Computed values

We ran r2SCAN on r2SCAN+rVV10 geometries on a surface Hf atom (bonded to 6 O; 0.9 Å below the adsorbate-free surface's top heavy atom) beside reacted SiH3(NiPr2) (split into C6H16NSi (on Hf and O) and H (on Hf)) on clean m-HfO<sub>2</sub>(001) (areal coverage of 0.95 per square nanometer) (remark: the surface is metastable, as it has a lower form; other products may be lower) and found that its ground-state partial charge on Hf from Bader analysis is 2.63 e and its Bader charge on core-ionised Hf, counting the hole's positive charge is 2.77 e.